Computed values

Mg on C's site next to interstitial H in C [Fd-3m] (charge 0, spin 1/2, about Cs symmetry, nucleus: C with 4 C at 1.47 to 1.56 Å, 1.47 Å from the atom with the most spin, mean of 2 alike) was studied in r2SCAN on HSE06 geometries (remark: in a test radical the isotropic part was over 25% off the all-electron value), where its ¹³C Fermi contact term a equals -9.98 MHz and its anisotropic ¹³C HFC A_aniso (A∥ = A_iso + 2A_aniso) equals 2.25 MHz.